Computed values

Compound  Symmetry  System  Theory  Remark  Result
BeB7As7Te  Pmm2  -  HSE06 hybrid DFT  -  calculated band gap 0.7 eV
SrTe3O8  P42/m  (100) surface  r2SCAN+rVV10  may be polar  surface energy 1.0 J/m²
Si₆As  Pnma  -  r2SCAN meta-GGA  -  formation energy 0.1 eV per atom
MgCoCrO4  Imma  -  r2SCAN+U  -  calculated band gap 2.0 eV
ZrNb₃O₆  R3̄  -  HSE06 hybrid DFT  -  calculated band gap 1.9 eV
ZnAl₃ZrN₅  R3m  -  r2SCAN meta-GGA  -  bulk modulus 202 GPa
InAl3Sb4  P-43m  (310) surface  r2SCAN+rVV10  -  surface energy 0.8 J/m²
Cu₂GeO₃  C2/m  temperature: 300  HSE06 hybrid DFT  -  lattice thermal conductivity along c at 300 K by the Boltzmann equation in HSE06 6.11 W/(m K)
OsBeSi  Fdd2  temperature: 300  Boltzmann equation in PET-MAD, on a structure that the potential relaxed and DFT didn't  -  share of the lattice thermal conductivity that is tunnelling between modes at 300 K by the Boltzmann equation in a learned potential 1.01 %; share of the heat-carrying phonons' scattering that is by four-phonon collisions at 300 K by the Boltzmann equation in a learned potential 3.1 %; free path beyond which half of the heat is carried at 300 K by the Boltzmann equation in a learned potential 67.9 nm; lattice thermal conductivity along a at 300 K by the Boltzmann equation in a learned potential 20.70 W/(m K); lattice thermal conductivity along b at 300 K by the Boltzmann equation in a learned potential 22.22 W/(m K); lattice thermal conductivity along c at 300 K by the Boltzmann equation in a learned potential 16.37 W/(m K)
PbLuCuSe2S  Pnma  -  HSE06 hybrid DFT  -  volume 23 Å³ per atom
TiV₂Cu  P4/nmm  (001)-oriented surface  r2SCAN meta-GGA  -  work function 4.6 eV
BaMgZnS₃  Pmn2₁  -  r2SCAN meta-GGA  -  volume 26 Å³ per atom